First-principles data

diamond-cubic Ge (Fd-3m) was studied in PBEsol, where its a-axis length equals 5.687 angstrom, its mass density equals 5.245 g/cm3, its average distance from each atom to its closest neighbor equals 2.463 angstrom and its average distance d_avg from Ge to the 4 nearest atoms equals 2.463 angstrom. Experiment gives it a = 5.658 Å (diamond, table headed low temperature) and a density of 5.32 g/cm³ (α).
Within PBEsol, Si₄CGe₃ (Amm2, no. 38) is found to have an a-axis length of 3.715 angstrom, a cell length b of 7.471 angstrom and a lattice parameter c of 10.53 angstrom.
AlB₂N₃ (Cmc2₁, no. 36) was studied in PBE, where its a-axis length equals 2.733 angstrom, its cell length b equals 14.71 angstrom and its lattice parameter c equals 4.380 angstrom.
Within PBEsol, strontium replacing lanthanum (next to 2 In, 2 La, 12 Ru and 4 Si) in La₂Ru₆InSi₃ (Pmm2, no. 25) (site fraction 1/4) is found to have an a-axis length of 3.674 angstrom, a cell length b of 5.602 angstrom, a lattice parameter c of 10.12 angstrom, a mean dopant-site bond length (CN = 20) of 3.465 angstrom and an atomic volume change ΔΩ/Ω_0 of 0.075 %.